compound & space group & system & method & computed band gap [eV] & experiment \\
\hline
ordered Sc0.625Ga0.375N & #10 & - & GLLB-SC & 2.66 & - \\
C2ZnN2Se2 & #12 & pressure: 0.5 GPa & HSE06+D3 & 2.25 & - \\
Ta7YO19 & #188 & (0001) plane strained biaxially by +0.5% & r2SCAN meta-GGA & 3.79 & - \\
TiPbSe3 & #38 & constrained to the PbHfSe3 lattice & HSE06 hybrid DFT & 0.65 & - \\
Hf3Sr4O10 & #139 & (110) plane strained biaxially by +1% & r2SCAN meta-GGA & 4.29 & - \\
C17H10FN3O2 & #2 & pressure: 1.5 GPa & GW (G₀W₀@r2SCAN) & 3.93 & - \\
MgRbK3P2 & #160 & constrained to the K3RbCdP2 lattice & HSE06 hybrid DFT & 1.17 & - \\
rhombohedral S & #148 & pressure: 0.5 GPa & GW (G₀W₀@r2SCAN) & 3.89 & S (native sulfur, Fddd) at ambient pressure: band gap = 2.6 eV (approximate) \\
brookite TiO2 & Pbca & - & DFT (PBEsol) & 2.33 & band gap = 3.0 eV (brookite) \\
Sb2Se2Te & #166 & pressure: 1 GPa & HSE06+D3 & 0.62 & - \\
CuCoIrTi & #216 & - & r2SCAN+rVV10 & 0.00 & - \\
Ta2ZrSiC4 & #156 & - & HISS & 0.00 & - \\